{"compound": "a free-standing (101) film of 8 cation layers cut from monoclinic (P21/c) HfO2", "system": "with 2 H2O taken up on each face per 41 Å² cell", "method": "one-shot HSE06 on r2SCAN+rVV10 orbitals and geometries", "remark": "not checked against measurements; sensitive to the arrangement of H", "change in ionization potential relative to the bare film (from the bulk VBM, averaged over both surfaces) [eV]": 0.79}
{"compound": "a free-standing (111) film of 5 cation layers cut from polar orthorhombic (Pca21) Hf0.5Zr0.5O2", "system": "polar axis c, Hf and Zr in alternate planes, with 4 H2O taken up on each face per 45 Å² cell", "method": "one-shot HSE06 on r2SCAN+rVV10 orbitals and geometries", "remark": "not checked against measurements; some molecules are loosely bound and turn easily; sensitive to the arrangement of H", "change in ionization potential relative to the bare film (from the bulk VBM, averaged over both surfaces) [eV]": -1.43}
{"compound": "unsupported 5-cation-layer ZrO2 (-111) slab cleaved from the monoclinic P21/c phase", "system": "adsorbate density 3 NH3/44 Å² on each face", "method": "one-shot HSE06 on r2SCAN+rVV10 orbitals and geometries", "remark": "not checked against measurements; sensitive to the arrangement of H", "change in ionization potential relative to the bare film (from the bulk VBM, averaged over both surfaces) [eV]": -2.54}